ZrAuIn2 in P4/mmm, #123 by hybrid DFT (HSE06) => density of states within about 0.2 eV of the Fermi level 0.322 states/eV per atom, mean Fermi velocity 7.169 10⁵ m/s, shear modulus (Hill average) 48.97 GPa, Young's modulus (Hill average) 127.4 GPa, elastic constant C11 156.6 GPa, elastic constant C12 85.93 GPa